Computed values

TaFeAs (space group Pnma), (110) surface by DFT (r2SCAN) => vacuum work function 4.68 eV
ZrCu3 (space group Pmmn) by DFT (r2SCAN) => ΔHf -0.13 eV/atom